Calculated properties

Crystal; Symmetry; System; Method; Remark; Complete disordering temperature (MLIP-based cluster expansion) [K]
Sc2AsTe; P63/mmc; pair: As Te; PET-MAD, in a cluster expansion on structures that the potential relaxed and DFT didn't; or higher; 4000